Simulation summary

Within r2SCAN, rocksalt YSb (Fm-3m, cubic) is found to have a theoretical density of 5.84 g/cm^3, a cohesion energy of 4.73 eV/atom and a DOS(EF) of 0.108 per eV per atom. Experiment gives YSb (Fm-3m) a density of 5.97 g/cm³ (cubic) and a cohesive energy of 911 kJ/mol (heats of formation).
Within HSE06, monoclinic ZrPbTl2Se4 (C2/c, monoclinic) is found to have a theoretical direct band gap of 1.74 eV.
Within r2SCAN, hexagonal Co4MnTh (P-6m2, hexagonal) is found to have a total magnetic moment per atom of 1.5 μB per atom.
tetragonal CuLiS (P4/nmm, tetragonal) was studied in r2SCAN+rVV10, where its total magnetic moment per atom equals 0.0 μB per atom.